{"formula": "BeAl2O4", "sg": "P21/m", "experiment": "BeAl2O4 (Pnma): bulk modulus = 242 GPa", "xc": "GGA-PBE", "bulk elastic modulus [GPa]": 156}